Formula; Functional; net change in energy since the start [eV]
Si: the Si(001) surface with 1 Br, 1 Cl and 2 H added, structure 2938a1; PBEsol; -1.60